rev-vdW-DF2 run on Zn-for-Sn substitution in suspended single-layer SnSe with puckered (phosphorene-like) structure (remark: one charge is never the lowest in HSE06 (negative U); such values missed their lab check) finished: ε(-/0) − E_v = 1.30 eV, E_c − ε(-/0) = -0.29 eV, (0/-1) transition level referenced to vacuum = -3.24 eV, ε(2-/-) − E_v = 1.26 eV, E_c − ε(2-/-) = -0.25 eV, (-1/-2) transition level referenced to vacuum = -3.27 eV
r2SCAN+rVV10//rev-vdW-DF2 run on elementary step SiHI3* + * → SiHI2* + I* on Mo3Si(110) with Si termination (remark: the same calculation in rev-vdW-DF2 missed its lab check; it probably has a faster way to split) finished: activation barrier relative to the adsorbed reactant = 0.30 eV, E_TS − E(gas-phase reactant) = -1.92 eV
rev-vdW-DF2 run on reaction RuH2(PF3)4(g) + Al(CH3)3(g) + 1/2 H2(g) → RuAl(s) + 4 PF3(g) + 3 CH4(g) (remark: this method missed its lab check, putting depositions too far uphill) finished: E_elec(products) − E_elec(reactants) = -1.14 eV, ΔG at 200 °C with each gas at 1 bar = -4.04 eV, ΔG at 300 °C with each gas at 1 bar = -4.64 eV, ΔG at 400 °C with each gas at 1 bar = -5.21 eV
r2SCAN run on amorphous InGaZnO4 (cooled at 270 K/ps), Ga atom (neighbours O at 1.85, 1.86 and 1.87 Å; H at 1.57 Å; nearest metal Zn at 2.63 Å; 1.57 Å from the defect) at interstitial H (charge -1; as H on metal; nearest metals Ga at 1.6 Å, Ga at 2.0 Å, In at 2.6 Å, Zn at 3.5 Å and Zn at 3.5 Å) (remark: such values missed their lab check; a learned potential made the glass; usually not the lowest form at this charge) finished: ⁷¹Ga C_Q = -15.5 MHz, asymmetry parameter of the nuclear quadrupole interaction = 0.19
HSE06 ΔSCF on r2SCAN+rVV10 geometries run on clean (-111)-oriented monoclinic ZrO2 surface, surface Zr atom (bonded to 6 O, and to O of the adsorbate; 1.4 Å below the adsorbate-free surface's top heavy atom) beside intact adsorbed MoO2Cl2, coverage 0.75 per nm² (remark: its lab check passed, but had no case like this; its calibration, in a metal, may not carry over; at best metastable, as a reacted form is lower; less sure for a transition metal in a compound) finished: Zr 3d5/2 XPS peak position on a binding-energy scale zeroed at the adsorbate-free surface's vacuum level and calibrated with one measured line = 186.70 eV
rev-vdW-DF2 run on the reaction Al(N(CH3)2)2Cl* → Al(N(CH3)2)2* + Cl* on Al/Rh-terminated RhAl(110) finished: r(Al···Cl) of the scissile bond in the transition structure = 2.71 Å, abs(ν_imag) at the TS, rigid slab = 71 cm⁻¹, total net Bader charge of the adsorbed species in the TS geometry = -0.19 e, ZPE correction to E_a,fwd = -0.06 eV
PBE0-D3(BJ) run on gaseous YBr3 finished: interatomic distance between the central yttrium atom and the bromine atom of the ligand = 2.580 Å, intrinsic atomic orbital partial charge on the central yttrium = 1.20 e, QTAIM atomic charge q(Y) at the central atom = 2.08 e
transition-state theory on ωB97M-V//r2SCAN+rVV10 run on a-SiO2 slab with 4.1 surface OH per nm², Mo(CO)6 adsorbed on a full inhibitor layer of butyl(dimethylamino)dimethylsilane (bound by SiMe2(nBu)(NMe2) + H* → SiC6H15* + C2H7N; 2.1 per nm²), 1.45 nm² cell (remark: not checked against measurements; one patch of a glass that a learned potential made; the slab has a lower form; with estimated vibrations) finished: base-10 logarithm of the rate constant for desorption of the intact molecule in s⁻¹ at 150 °C = 12.0, base-10 logarithm of the rate constant for desorption of the intact molecule in s⁻¹ at 250 °C = 12.8
PBEsol run on B20 PtAl (space group P213) (remark: not checked against measurements) finished: Drude plasma frequency squared, (ħω_p,D)² = 7.67 eV²
HISS run on N_O defect in a-In-Ga-O (In/Ga = 1/2), at an O site originally bonded to Ga at 1.79 Å, Ga at 1.83 Å, Fermi level at the conduction band minimum, against ½N2 and ½O2 (remark: a learned potential made the glass; not checked against measurements, and a related check on crystals missed; one site in one model) finished: energy required to form the defect in charge state +1 = 5.78 eV, energy required to form the defect in charge state -1 = 3.39 eV
r2SCAN+rVV10 run on clean platinum (111) surface, 1.67 nm² cell finished: Φ = 5.81 eV
HSE06 + transition-state theory with a kT/h prefactor run on regular Si-O bond near the interface of HfO2/SiO2 on Si0.75Ge0.25(001) strained to Si, 0.5 Å into the amorphous SiO2 from interface 1, the upper (001) face of Si0.75Ge0.25 against SiO2, total charge 0, reaction: Si-O + H2O → Si-OH + H-O (remark: one path at one site in one model; may include a change elsewhere in the stack; the end differs between HSE06 and r2SCAN; not checked against measurements) finished: log10(k_reverse [s⁻¹]) at 125 °C, incl. ZPE = 1.9, log10(k_reverse [s⁻¹]) at 400 °C, incl. ZPE = 6.6